Calculated properties

We ran GGA-PBE on tetragonal germanium(IV) oxide and found that its volumetric mass density is 5.959 g/cm3, its mean distance to the closest neighbouring atom is 1.898 angstrom, its cell parameter a is 4.480 angstrom, its c-axis length is 2.905 angstrom and its average nearest-neighbor distance at the 6-coordinate Ge site is 1.914 angstrom. As measured, it has a density of 6.239 g/cm³ (α, tetragonal, 293 K) and a = 4.403, c = 2.866 Å (rutile).
We ran r²SCAN on an atomically thin sheet of plumbous oxide (PbO) (-2.4% uniaxial strain in its plane, at right angles to a shortest lattice vector) and found that its theoretical band gap is 3.2 eV.